First-principles data

HSE06 run on KTlGe₂H₆ (space group Pm) (remark: doubtful: two programs disagree under PBEsol) finished: mean distance between the thallium site and the 9 closest atoms = 3.027 Å